α2-Ti₃Al (0001)/trigonal BaMg₂Sb₂ (0001) junction by r²SCAN+rVV10 (remark: this method failed a lab check: work of separation) -> work of separation 1.74 J/m²
P-3m1 Ag2F(10-10) on Pnma CaZrO3(010) by r²SCAN+rVV10 (remark: this method failed a lab check: work of separation) -> work of separation 1.71 J/m²
fcc Cu (100)/rhombohedral KHoS₂ (101̄1) junction by r²SCAN+rVV10 (remark: this method failed a lab check: work of separation) -> work of separation 0.813 J/m²
trigonal CaCd₂As₂ (0001)/trigonal SrMg₂As₂ (0001) junction by r²SCAN+rVV10 -> work of separation 1.50 J/m², shortest nearest-neighbor distance across the interface 2.76 Å, interfacial dipole 0.638 eV
I4/mmm In(001) on Pm-3m TmTl(100) by r²SCAN+rVV10 -> work of separation 2.28 J/m², shortest nearest-neighbor distance across the interface 3.14 Å, contact potential across the interface 0.616 eV
α-V₃S (110)/D03 LaMg₃ (111) junction by r²SCAN+rVV10 -> work of separation 2.20 J/m², shortest nearest-neighbor distance across the interface 2.49 Å, contact potential across the interface 0.569 eV
antifluorite Na₂O (111)/fluorite CaF₂ (111) junction, coincidence cell 2 by r²SCAN+rVV10 -> work of separation 0.221 J/m², shortest nearest-neighbor distance across the interface 2.33 Å, interfacial dipole -0.0769 eV
Td-WTe₂ (001)/cubic SrPd₂ (111) junction by r²SCAN+rVV10 -> work of separation 1.28 J/m², shortest nearest-neighbor distance across the interface 2.54 Å, contact potential across the interface 1.79 eV
tetragonal W₂B (101)/fcc Cu (111) junction, coincidence cell 4 by r²SCAN+rVV10 -> work of separation 3.96 J/m², shortest nearest-neighbor distance across the interface 2.15 Å, contact potential across the interface -0.499 eV
anti-Ruddlesden-Popper Ca₄P₂O (001)/cubic PbS (100) junction by r²SCAN+rVV10 -> work of separation 0.841 J/m², shortest nearest-neighbor distance across the interface 2.71 Å, interfacial dipole -0.858 eV
tetragonal BaO₂ (001)/hexagonal PbI₂ (0001) junction by r²SCAN+rVV10 -> work of separation 0.272 J/m², shortest nearest-neighbor distance across the interface 3.42 Å, interfacial dipole -0.110 eV
antiperovskite Na₃OCl (100)/orthorhombic BaZnF₄ (010) junction by r²SCAN+rVV10 -> work of separation 0.882 J/m², shortest nearest-neighbor distance across the interface 2.17 Å, interfacial dipole -1.29 eV